Calculated properties

an O vacancy near the interface of amorphous HfO2 on amorphous SiO2, 0.3 Å into the amorphous HfO2 from interface 1
functional: TASK
remark: one site in one model; shallow levels aren't counted; a lower structure may be missing
stable charge state at the CBM of amorphous HfO2: -2 e